Calculations on TiHf₂NbC₄ (Pmm2, no. 25) (with the lattice vectors of TiTa₂NbC₄) with LDA yield a N(E) within ~0.2 eV of EF of 0.231 states/eV per atom.

Calculations on Nb₃Co₂Al₃ (P-62m, no. 189) (with the lattice vectors of Nb₃Co₂In₃) with LDA yield a N(E) within ~0.2 eV of EF of 1.106 states/eV per atom and a highest spin magnetic moment among all atomic sites of 0.000 μ_B.